We ran r²SCAN on CaInF6 [Fm-3m] (remark: may be too low, without LO-TO splitting) and found that its ω_max is 540 cm⁻¹.
When PbSbF7 [P-1] is calculated with r2SCAN+rVV10, the ω_max is 695 cm⁻¹, the highest LO phonon frequency at Γ is 695 cm⁻¹, the phonon band center is 278 cm⁻¹, the Debye temperature from the mean phonon frequency is 534 K, the max. phononic bandgap width is 171 cm⁻¹ and the energy of zero-point lattice vibrations is 51.8 meV/atom.
When V3AlC [Cmcm] is calculated with r²SCAN, the ω_max is 733 cm⁻¹, the phonon band center is 341 cm⁻¹, the Debye temperature from the mean phonon frequency is 654 K, the max. phononic bandgap width is 178 cm⁻¹, the energy of zero-point lattice vibrations is 63.4 meV/atom and the constant-volume specific heat capacity at 298 K is 0.511 J g⁻¹ K⁻¹.
When Ag2Mg2F7 [Fd-3m] is calculated with r²SCAN (remark: has imaginary modes; may be too low, without LO-TO splitting), the ω_max is 537 cm⁻¹.
When GaSiPS [P3m1] is calculated with r2SCAN+rVV10, the ω_max is 497 cm⁻¹, the highest LO phonon frequency at Γ is 495 cm⁻¹, the phonon band center is 272 cm⁻¹, the Debye temperature from the mean phonon frequency is 523 K, the max. phononic bandgap width is 41 cm⁻¹ and the energy of zero-point lattice vibrations is 50.7 meV/atom.
We ran r²SCAN on MgAs2O6 [P63/mcm] and found that its ω_max is 799 cm⁻¹, its phonon band center is 450 cm⁻¹, its Debye temperature from the mean phonon frequency is 863 K, its max. phononic bandgap width is 0 cm⁻¹, its energy of zero-point lattice vibrations is 83.7 meV/atom and its constant-volume specific heat capacity at 298 K is 0.561 J g⁻¹ K⁻¹.
We ran r2SCAN+rVV10 on BaAsSe3 [P21/c] and found that its ω_max is 324 cm⁻¹, its highest LO phonon frequency at Γ is 324 cm⁻¹, its phonon band center is 133 cm⁻¹, its Debye temperature from the mean phonon frequency is 256 K, its max. phononic bandgap width is 58 cm⁻¹ and its energy of zero-point lattice vibrations is 24.8 meV/atom.
We ran r²SCAN on hafnium monosulfide [I41md] (remark: may be too low, without LO-TO splitting) and found that its ω_max is 367 cm⁻¹.
When Y2Te3 [Fddd] is calculated with r2SCAN+rVV10, the ω_max is 202 cm⁻¹, the highest LO phonon frequency at Γ is 202 cm⁻¹, the phonon band center is 112 cm⁻¹, the Debye temperature from the mean phonon frequency is 216 K, the max. phononic bandgap width is 0 cm⁻¹ and the energy of zero-point lattice vibrations is 20.9 meV/atom.
We ran r²SCAN on Zr6CoAs2 [P-62m] and found that its ω_max is 245 cm⁻¹, its phonon band center is 161 cm⁻¹, its Debye temperature from the mean phonon frequency is 309 K, its max. phononic bandgap width is 0 cm⁻¹, its energy of zero-point lattice vibrations is 30.0 meV/atom and its constant-volume specific heat capacity at 298 K is 0.281 J g⁻¹ K⁻¹.
We ran r²SCAN on Li4OsH6 [R-3c] and found that its ω_max is 1958 cm⁻¹, its phonon band center is 707 cm⁻¹, its Debye temperature from the mean phonon frequency is 1356 K, its max. phononic bandgap width is 749 cm⁻¹, its energy of zero-point lattice vibrations is 131.5 meV/atom and its constant-volume specific heat capacity at 298 K is 0.664 J g⁻¹ K⁻¹.
When cubic GaMo4S8 is calculated with r²SCAN (remark: has imaginary modes; may be too low, without LO-TO splitting), the ω_max is 481 cm⁻¹.
We ran r2SCAN+U on MnHfO3 [R-3] and found that its ω_max is 679 cm⁻¹, its highest LO phonon frequency at Γ is 667 cm⁻¹, its phonon band center is 325 cm⁻¹, its Debye temperature from the mean phonon frequency is 623 K, its max. phononic bandgap width is 0 cm⁻¹ and its energy of zero-point lattice vibrations is 60.4 meV/atom.
When ordered Ga0.8Al0.2Sb [R3m] is calculated with r2SCAN+rVV10, the ω_max is 333 cm⁻¹, the highest LO phonon frequency at Γ is 332 cm⁻¹, the phonon band center is 159 cm⁻¹, the Debye temperature from the mean phonon frequency is 304 K, the max. phononic bandgap width is 72 cm⁻¹ and the energy of zero-point lattice vibrations is 29.5 meV/atom.
When ZnFeIrO6 [P-31c] is calculated with r2SCAN+U (remark: may be too low, without LO-TO splitting), the ω_max is 702 cm⁻¹.
When strontium lanthanum gallate [I4mm] is calculated with r²SCAN, the ω_max is 755 cm⁻¹, the highest LO phonon frequency at Γ is 697 cm⁻¹, the phonon band center is 288 cm⁻¹, the Debye temperature from the mean phonon frequency is 552 K, the max. phononic bandgap width is 0 cm⁻¹ and the energy of zero-point lattice vibrations is 53.5 meV/atom.